Task: estimate the CHGNet 0.3.0 (machine-learned potential) result for LiCd2GaS4 (I-4) (+3% biaxial strain in the (001) plane).
Answer: energy relative to the unstrained cell 3.626 meV/atom and mean in-plane stress, positive in tension 0.814 GPa

Q: What does PET-MAD-S 1.6 (machine-learned potential) give for rhombohedral LiNbO₃ (R3c, #161) (+6.75% shear strain between [0001] and [11-20])?
A: The energy relative to the unstrained cell is 8.470 meV/atom and the shear stress is 4.016 GPa.

Task: estimate the DFT-PBEsol result for Ti5Al (Cmmm) (+1.6% biaxial strain in the (001) plane, other dimensions held).
Answer: energy relative to the unstrained cell 6.467 meV/atom and mean in-plane stress, positive in tension 3.873 GPa

Q: What does MACE-MPA-0 (machine-learned potential) give for trigonal Au₃Cu₂ (P3̄m1, #164) (+3.6% uniaxial strain along [11-20])?
A: The energy relative to the unstrained cell is -0.232 meV/atom and the uniaxial stress, positive in tension is 0.611 GPa.